DFT results

AcOCl (space group P4/nmm); r²SCAN; mean electronic relative permittivity: 3.770; long-wavelength refractive index (mean over directions): 1.942; birefringence (extraordinary less ordinary index): -0.036